Simulation summary

| compound | symmetry | functional | electronic permittivity | refractive index | birefringence | reflectance below the gap | electronic polarisability [Å³ per formula unit] | experiment |
|---|---|---|---|---|---|---|---|---|
| hexagonal LaSF (lanthanum fluorosulfide) | P6_3/mmc, No. 194 | HSE06 | 4.93 | 2.22 | 0.041 | 0.144 | 7.98 | LaSF (tetragonal, PbFCl type, P4/nmm): refractive index 2.06 (least principal value, immersion) |